First-principles data

formula; space group; theory; bulk modulus B0 [GPa]
Nb5Cr4Fe; P4/mmm; PET-OMat-S (machine-learned potential); 192